Computed values

Task: estimate the r²SCAN+D4 result for the (100) surface of CaZnGa3 [I-4m2] (6.2 Å film).
Answer: work function 4.03 eV